DFT results

| compound | symmetry | theory | remark | enthalpy of mixing ΔH_mix from the P4/mmm end members FeCoGa2 and RuCoGa2 [meV per atom] |
|---|---|---|---|---|
| Fe2RuCo3Ga6 | #12 | DFT (PBEsol) | doubtful: the cell and its end members may not have kept one structure | 7.012 |